Simulation summary

At the DD-PBE0 on HSE06 geometries level, a substitutional cadmium impurity at the hafnium site in monoclinic HfO2 (charge -1, spin 1/2, about C1 symmetry, nucleus: Hf with 7 O at 2.04 to 2.25 Å, 2.13 Å from the atom with the most spin) (remark: this charge is never the stable one) shows a N↑ − N↓ in the atom's Voronoi cell of -0.008 electrons. According to HSE06 hybrid DFT, a gallium–chlorine defect pair (Ga_Si–Cl_C) in 4H-SiC (P63mc) (4H polytype, charge -1, spin 1/2, on the hexagonal site of C and the hexagonal site of Si, about C1 symmetry, nucleus: Si with 3 C at 1.83 to 1.84 Å, 1 Cl at 2.45 Å and 3 Si at 2.63 to 2.64 Å, with the most spin) has a N↑ − N↓ in the atom's Voronoi cell of 0.309 electrons, a Ns↑ − Ns↓ in the atom's PAW sphere of 0.014 electrons, an integrated p spin density inside the atomic PAW sphere of 0.125 electrons and a d-orbital spin population in the atom's PAW sphere of 0.017 electrons. At the r2SCAN on HSE06 geometries level, a substitutional platinum impurity at the zirconium site in m-ZrO2 (charge -3, spin 1/2, about C1 symmetry, nucleus: Pt with 4 O at 2.02 to 2.33 Å and 1 Zr at 2.79 Å, part of the defect and with the most spin) (remark: this charge is never the stable one) shows a N↑ − N↓ in the atom's Voronoi cell of 0.611 electrons. At the r2SCAN on HSE06 geometries level, a tungsten–gallium defect pair (W_Hf–Ga_Hf) in ordered Hf0.5Zr0.5O2 (Pc) (polar orthorhombic phase, Hf and Zr in alternate (001) planes, charge -1, spin 1, about C1 symmetry, nucleus: Zr with 7 O at 2.08 to 2.29 Å, 3.38 Å from the atom with the most spin) shows a N↑ − N↓ in the atom's Voronoi cell of 0.009 electrons. According to HSE06 hybrid DFT, a zinc–platinum defect pair (Zn_Si–Pt_Si) in Si (charge -1, spin 1/2, about Cs symmetry, nucleus: Si with 4 Si at 2.35 to 2.36 Å, 3.92 Å from the atom with the most spin, mean of 2 alike) (remark: sensitive to the k-mesh) has a N↑ − N↓ in the atom's Voronoi cell of 0.034 electrons, a Ns↑ − Ns↓ in the atom's PAW sphere of 0.003 electrons, an integrated p spin density inside the atomic PAW sphere of 0.011 electrons and a d-orbital spin population in the atom's PAW sphere of 0.002 electrons.